DFT results

Ba2LaAlTe5 (Cmc21), (100) surface, terminated by Ba2LaAlTe5 over Ba2LaAlTe5, from the bulk band edges by r2SCAN+rVV10 -> ionization potential 4.74 eV
Ba3Fe2O5Te (P4/mmm), (001) surface, terminated by a half layer of Te over Ba, from the bulk band edges by HSE06 hybrid DFT -> ionization potential 5.94 eV
C6H16Ag2Cl4N2 (P21/c), (10-2) surface, terminated by 2 H (out of 3 H) over C, H (out of 3 H) and Cl, from the bulk band edges by r2SCAN+rVV10 -> ionization potential 6.15 eV
C9H7BrCuN3O2 (P-1), (103) surface, ending in 2 H over CuH, from the bulk band edges by r2SCAN+rVV10 -> ionization potential 4.48 eV
Sr2CuInO3S (P4/nmm), (102) surface, terminated by O over In, SrO and Cu, from the bulk band edges by r2SCAN meta-GGA -> ionization potential 3.37 eV
aragonite-type NdBO3, (101) surface, terminated by 2 O over Nd, from the bulk band edges by HSE06 hybrid DFT (remark: 4f levels left out) -> ionization potential 6.74 eV
MnPSe3 (R-3), (01-12) surface, ending in P over 2 Se, from the bulk band edges by HSE06 hybrid DFT -> ionization potential 6.27 eV
RbUO3Cl (P21/m), (100) surface, ending in Rb over O, from the bulk band edges by HSE06 hybrid DFT -> ionization potential 6.65 eV
Nd7S6Cl9 (P2/c), (100) surface, ending in half a plane of Cl over Cl and Nd, from the bulk band edges by HSE06 hybrid DFT (remark: 4f levels left out) -> ionization potential 5.75 eV
HfZrO4 (Cmmm), (110) surface, terminated by O over Zr, from the bulk band edges by HSE06 hybrid DFT -> ionization potential 8.57 eV
AgP15 (P-1), (1-11) surface, terminated by 3 P over 3 P and 3 P, from the bulk band edges by HSE06 hybrid DFT -> ionization potential 5.55 eV
Ba5Se4S (Immm), (001) surface, terminated by a half layer of BaSe over BaS, from the bulk band edges by r2SCAN+rVV10 -> ionization potential 4.69 eV
β-FeSO4, (110) surface, terminated by O over O, from the bulk band edges by HSE06 hybrid DFT -> ionization potential 7.39 eV
SrCrF4 (I4/mcm), (101) surface, terminated by F over Sr, from the bulk band edges by r2SCAN+U -> ionization potential 3.81 eV
Ba7Zr(BO3)6 (R-3), (11-20) surface, ending in half a plane of Ba2O2 over Ba, from the bulk band edges by HSE06 hybrid DFT -> ionization potential 4.59 eV
Ge4Te3S (P2/c), (010) surface, ending in Te over Te and 2 Ge, from the bulk band edges by r2SCAN+rVV10 -> ionization potential 4.43 eV
Pb5ZrTi4O15 (Cmm2), (010) surface, ending in half a plane of O over PbTiO, 2 O, PbTiO, 2 O and PbZrO, from the bulk band edges by r2SCAN meta-GGA -> ionization potential 6.11 eV
tetragonal scheelite BiVO4 (I41/a), (001) surface, ending in 2 O over BiV, from the bulk band edges by HSE06 hybrid DFT -> ionization potential 7.92 eV
ZrS3 (Cmcm), (170) surface, ending in S over S, S, Zr, S and Zr, from the bulk band edges by HSE06 hybrid DFT -> ionization potential 6.41 eV
Al4SbAs3 (P-43m), (110) surface, terminated by Al2SbAs over Al2As2, from the bulk band edges by r2SCAN+rVV10 -> ionization potential 5.46 eV
PrPS4 (I41/acd), (213) surface, terminated by S (out of PS) over 2 S (out of Pr2S2), S (out of 3 S), 2 S (out of 3 S), 2 Pr (out of Pr2S2), P (out of PS) and P3S3, from the bulk band edges by r2SCAN meta-GGA (remark: 4f levels left out) -> ionization potential 6.71 eV
La3NbO7 (C2221), (001) surface, ending in La2O3 over O, from the bulk band edges by r2SCAN meta-GGA -> ionization potential 4.16 eV
BaPtO3 (P63mc), (21-30) surface, terminated by O over O, Ba and O, from the bulk band edges by HSE06 hybrid DFT -> ionization potential 5.88 eV
MoSi2O6 (C2/c), (100) surface, terminated by 2 O over Si, from the bulk band edges by HSE06 hybrid DFT -> ionization potential 6.32 eV